First-principles data

Compound & Symmetry & Theory & n(Fe 3d) per atom summed over filled states & Band center ε_3d − EF of occupied Fe states [eV] & n(Ni 3d) per atom summed over filled states & Band center ε_3d − EF of occupied Ni states [eV] & n(B 2p) per atom summed over filled states & Band center ε_2p − EF of occupied B states [eV] \\
\hline
Fe3NiB2 & Fmm2 & r²SCAN & 6.7 & -2.99 & 8.7 & -2.78 & 2.8 & -5.22 \\